NbMo₂ReS₈ (Pmm2, #25) | MS-PBEl | electronic DOS in a window of about ±0.4 eV centered on the Fermi energy 0.369 states/eV per atom
NbMoS₃Se (P1, #1) | MS-PBEl | electronic DOS in a window of about ±0.4 eV centered on the Fermi energy 0.531 states/eV per atom
Mg₂YCu₉ (R3̄m, #166) | LAK | electronic DOS in a window of about ±0.4 eV centered on the Fermi energy 0.420 states/eV per atom
Zr₅CuSb₃ (P6₃/mcm, #193), Au replacing Cu (Au_Cu), 1/4 substitution | r²SCAN | electronic DOS in a window of about ±0.4 eV centered on the Fermi energy 0.542 states/eV per atom
Hf₅Ga₂Sb (Fmmm, #69) | rev-vdW-DF2 | electronic DOS in a window of about ±0.4 eV centered on the Fermi energy 1.003 states/eV per atom
Ta₄AlC₃ MAX phase, Zr replacing Al (Zr_Al), 25% Zr-doped | GAM | electronic DOS in a window of about ±0.4 eV centered on the Fermi energy 0.376 states/eV per atom
Ru6Al5P (Immm), neutral Ru vacancy (next to 7 Al, 1 P and 6 Ru), 24-atom cell | optB88-vdW | electronic DOS in a window of about ±0.4 eV centered on the Fermi energy 0.511 states/eV per atom
W₂MoReS₈ (Imm2, #44) | HSE06 | electronic DOS in a window of about ±0.4 eV centered on the Fermi energy 0.183 states/eV per atom
Ir₃Pt (P4/mmm, #123), Ni replacing Pt (Ni_Pt), 1/8 substitution | LDA | electronic DOS in a window of about ±0.4 eV centered on the Fermi energy 1.093 states/eV per atom
Mg₂HfGa₅ (P1̄, #2) | HSE06 (remark: doubtful) | electronic DOS in a window of about ±0.4 eV centered on the Fermi energy 0.305 states/eV per atom
Zr3AlC2 MAX phase (P63/mmc), Mg substituting for Al, 1 in 6 | r²SCAN | electronic DOS in a window of about ±0.4 eV centered on the Fermi energy 0.336 states/eV per atom
Mn₂CoSn (F4̄3m, #216), Fe replacing Sn (Fe_Sn), 12.5% Fe-doped | rev-vdW-DF2 (remark: doubtful) | electronic DOS in a window of about ±0.4 eV centered on the Fermi energy 0.893 states/eV per atom | spin polarisation in the vicinity of the Fermi level 41.07 % | net magnetic moment of the simulation cell (spin only) 28.24 μB | largest local magnetic moment (spin contribution) 3.282 μB
CaMgY₂ (P4mm, #99) | r2SCAN+SOC | electronic DOS in a window of about ±0.4 eV centered on the Fermi energy 1.288 states/eV per atom
NbSi3C4 (Pm), neutral Si vacancy (site 4 of 6), 32-atom cell | GFN1-xTB (tight binding) | electronic DOS in a window of about ±0.4 eV centered on the Fermi energy 0.392 states/eV per atom
Mg₃La₃Au₂In (P31m, #157) | PBEsol | electronic DOS in a window of about ±0.4 eV centered on the Fermi energy 0.749 states/eV per atom
MnRuCoGa (F4̄3m, #216), neutral Ru-on-Co antisite (Ru_Co), cell size N_atoms = 32 | BEEF-vdW | electronic DOS in a window of about ±0.4 eV centered on the Fermi energy 0.730 states/eV per atom | spin polarisation in the vicinity of the Fermi level 68.92 % | net magnetic moment of the simulation cell (spin only) 23.77 μB | largest local magnetic moment (spin contribution) 2.744 μB
Sc₃AlO (Pm3̄m, #221), neutral B interstitial defect (Bᵢ), cell size N_atoms = 40 | sX-LDA | electronic DOS in a window of about ±0.4 eV centered on the Fermi energy 0.576 states/eV per atom
Cr2C (R-3m), P substituting for C, 25% P | LDA | electronic DOS in a window of about ±0.4 eV centered on the Fermi energy 0.792 states/eV per atom
ordered Hf₀.₅Zr₀.₅RhCuZn (C222, #21) | SG4 | electronic DOS in a window of about ±0.4 eV centered on the Fermi energy 0.575 states/eV per atom
Ta₂NbN₃ (P6₃/mmc, #194), Ti replacing Ta (Ti_Ta), 1/16 substitution | PBEsol | electronic DOS in a window of about ±0.4 eV centered on the Fermi energy 0.290 states/eV per atom
CoNi₆Cu (P4/mmm, #123), neutral Cu-on-Ni antisite (Cu_Ni) (next to 4 Co and 8 Ni), cell size N_atoms = 32 | r²SCAN | electronic DOS in a window of about ±0.4 eV centered on the Fermi energy 0.989 states/eV per atom | spin polarisation in the vicinity of the Fermi level -70.04 % | net magnetic moment of the simulation cell (spin only) 22.82 μB | largest local magnetic moment (spin contribution) 2.090 μB
Ni2AuSn4 (R-3m) | vdW-DF3-opt2 | electronic DOS in a window of about ±0.4 eV centered on the Fermi energy 0.388 states/eV per atom
MgCoNi2C (P4/mmm) | HSE12s | electronic DOS in a window of about ±0.4 eV centered on the Fermi energy 0.337 states/eV per atom
TbCu4In (F-43m), Sc substituting for Tb, 1 in 4 | PBEsol | electronic DOS in a window of about ±0.4 eV centered on the Fermi energy 0.908 states/eV per atom | spin polarisation in the vicinity of the Fermi level -80.44 % | net magnetic moment of the simulation cell (spin only) 18.1 μB | largest local magnetic moment (spin contribution) 5.880 μB
WCr₄Al (F4̄3m, #216) | HSE06 | electronic DOS in a window of about ±0.4 eV centered on the Fermi energy 0.386 states/eV per atom
Sr₃Cu₄Al₂ (C2/m, #12), K replacing Sr (K_Sr) (15-fold site), 1/9 substitution | r2SCAN+SOC | electronic DOS in a window of about ±0.4 eV centered on the Fermi energy 0.476 states/eV per atom
W₂Ag₂CuAl₃ (P4mm, #99), Zr replacing W (Zr_W) (next to 4 Ag, 4 Al and 4 Cu), 1/8 substitution | PBEsol | electronic DOS in a window of about ±0.4 eV centered on the Fermi energy 0.617 states/eV per atom
Ba₂Mg₄Sn₃Bi (P4̄m2, #115), neutral Mg monovacancy (V_Mg) (site 2 of 3), cell size N_atoms = 30 | r2SCAN+SOC (remark: doubtful) | electronic DOS in a window of about ±0.4 eV centered on the Fermi energy 0.307 states/eV per atom
Sc₂NbSi₂ (P4/mbm, #127), Zr replacing Sc (Zr_Sc), 1/12 substitution | HSE06 | electronic DOS in a window of about ±0.4 eV centered on the Fermi energy 0.543 states/eV per atom
Cu3Au-type VPt₃, Ti replacing vanadium (Ti_V), 1/8 substitution | HSE12s | electronic DOS in a window of about ±0.4 eV centered on the Fermi energy 0.411 states/eV per atom | spin polarisation in the vicinity of the Fermi level 28.78 % | net magnetic moment of the simulation cell (spin only) 8.936 μB | largest local magnetic moment (spin contribution) 1.964 μB
BaAl₂Sn₂ (I4/mmm, #139), neutral Ba monovacancy (V_Ba), cell size N_atoms = 25 | PBEsol | electronic DOS in a window of about ±0.4 eV centered on the Fermi energy 0.409 states/eV per atom
NbAu₂ (P6/mmm, #191), Zr replacing Au (Zr_Au), 5.56% Zr-doped | HSE06 | electronic DOS in a window of about ±0.4 eV centered on the Fermi energy 0.472 states/eV per atom